DFT results

Q: What does GGA-PBEsol give for MgZnHF3 (1 1 0) (No. 63) (9.0-Å-thick slab)?
A: The vertical distance between the film's topmost and bottommost nuclei is 7.601 Å and the min. internuclear distance is 1.525 Å.

Q: What does mBJ give for a C dopant on a N site (site 3 of 4) in YInN2 (No. 65) (6.25% C-doped)?
A: The M_tot per cell is 1 μ_B and the maximum local spin moment is 0.325 μ_B.

Task: estimate the r²SCAN result for Al substituting for Ni (site 2 of 2) in IrPtNi2Si4 (Pm) (1 in 8).
Answer: energy of substitution 1.61 eV

Q: What does GGA-PBEsol give for europium monotelluride (0 0 1) (No. 225) (6.4-Å-thick slab)?
A: The mean nearest-neighbour distance is 3.171 Å, the vertical distance between the film's topmost and bottommost nuclei is 3.465 Å and the min. internuclear distance is 3.171 Å.

Q: What does BLYP give for vanadium(III) nitride (11-20) (No. 186) (7.4-Å-thick slab)?
A: The E_surf is 1.19 J/m^2.

Task: estimate the LDA result for MoIr (No. 187).
Answer: E_form -0.22 eV per atom

Q: What does GGA-PBE give for Ba3SrIn2Ta2O12 (No. 107)?
A: The E_form is -2.60 eV per atom.

Q: What does r²SCAN give for VMo2GeSi5 (0 1 0) (No. 8) (6.8-Å-thick slab) (remark: doubtful: it includes the strain energy of another functional's geometry)?
A: The E_surf is 2.07 J/m^2.

Q: What does GGA-PBE give for neutral C at an interstitial site in ordered W0.75Mo0.25 (No. 65) (W-rich limit, 36-atom supercell)?
A: The ΔE_f is 1.61 eV.

Q: What does GGA-PBE give for Sn3Hf3S6TeSe5 (No. 157) (remark: doubtful: it includes the strain energy of another functional's geometry)?
A: The E_form is -0.85 eV per atom.

Task: estimate the GGA-PBEsol result for ordered W0.5Mo0.5N (1 0 0) (No. 44) (5.7-Å-thick slab).
Answer: mean nearest-neighbour distance 2.079 Å, vertical distance between the film's topmost and bottommost nuclei 4.148 Å and min. internuclear distance 2.037 Å

Task: estimate the GGA-PBE result for 4H-Ag (P63/mmc).
Answer: DOS within ~0.2 eV of E_F 0.279 states/eV per atom and mean magnitude of the group velocity on the Fermi surface 13.65 10⁵ m/s

Task: estimate the PBE0@PBE result for CdHgBe2S4 (11-20) (No. 156) (9.3-Å-thick slab).
Answer: E_vac − E_CBM 3.35 eV

Q: What does PET-MAD-S 1.6 (machine-learned potential) give for YTh3 (No. 221)?
A: The V/N is 31.8 Å³/atom.

Task: estimate the PET-OMat-S (machine-learned potential) result for NiCo2SiGe (No. 156).
Answer: stiffness matrix element C44 66.03 GPa, VRH Poisson's ratio 0.336, polycrystalline P-wave velocity 6.074 km s⁻¹, polycrystalline shear wave velocity 3.016 km s⁻¹ and θ_D from the mean sound velocity 435.6 K

Q: What does GGA-PBE give for Zr3Ge3N8 (C2)?
A: The orientationally averaged effective hole mass (harmonic average) is 0.999 m_0.

Q: What does r²SCAN+SOC give for neutral H at an interstitial site in tungsten hemiboride (No. 140) (B-rich limit, 24-atom supercell) (remark: doubtful: it includes the strain energy of another functional's geometry)?
A: The ΔE_f is 0.89 eV.

Task: estimate the GGA-PBE result for wurtzite magnesium telluride (10-10) (16.0-Å-thick slab).
Answer: E_surf 0.29 J/m^2

Q: What does GGA-PBEsol give for neutral interstitial B in dinickel boride (No. 140) (cell size N_atoms = 24)?
A: The DOS within ~0.4 eV of E_F is 0.472 states/eV per atom.

Q: What does GGA-PBE give for neutral interstitial Bi in BaPd2SbBi (No. 25) (30-atom supercell, elemental reference states)?
A: The ΔE_f is 1.95 eV.

Q: What does PET-OMat-S (machine-learned potential) give for W5Mo2 (C2/m) (remark: without LO-TO splitting)?
A: The ω_max(Γ) is 239 cm⁻¹.

Task: estimate the HSE06@PBE result for LiNbO3-type zinc metagermanate.
Answer: calculated minimum direct band gap 3.079 eV

Q: What does PBE+D3(BJ) give for a sheet of 4H-CdI2 (P63mc) (3 layers)?
A: The cleavage energy is 0.23 J/m^2.

Q: What does GGA-PBE give for BaFeF4 (No. 36) (remark: doubtful)?
A: The calculated width of the largest electronic gap close to E_F is 1.189 eV.

Q: What does GGA-PBE give for FeB-type titanium monosilicide (1 0 0) (No. 62) (9.6-Å-thick slab) (remark: doubtful: it includes the strain energy of another functional's geometry)?
A: The E_surf is 2.42 J/m^2.

Task: estimate the HSE06@PBE result for ordered Cs0.5Rb0.5F (11-20) (No. 166) (6.3-Å-thick slab).
Answer: IP 6.70 eV

Task: estimate the LAK result for HfZrTaVTe8 (P2/m).
Answer: calculated bandgap energy 0.00 eV

Task: estimate the GGA-PBEsol result for a Cs dopant on a Ba site (site 1 of 2) in Ba2SrTi3O9 (No. 38) (1/4 substitution) (remark: doubtful).
Answer: energy of substitution 5.31 eV

Task: estimate the AM05 result for the (001) surface of tetragonal WSi2 (I4/mmm) (7.8 Å film).
Answer: work function φ 4.46 eV
In the lab, WSi2 (I4/mmm) shows a work function of 4.62 eV.

Task: estimate the GGA-PBEsol result for beta-trisilicon tetranitride (0001) (No. 176) (7.3-Å-thick slab).
Answer: E_surf 2.92 J/m^2
In the lab, Si3N4 (phase not stated) shows a mean surface energy of 1.8 J/m² (powder, clean, not oxidised).

Q: What does LDA give for C11b Cr2Al (1 1 0) (8.4-Å-thick slab) (remark: doubtful: it includes the strain energy of another functional's geometry)?
A: The E_surf is 2.62 J/m^2.

Task: estimate the GGA-PBE result for TiPdSi2 (0 1 0) (No. 31) (17.2-Å-thick slab).
Answer: DOS within ~0.2 eV of E_F 0.511 states/eV per atom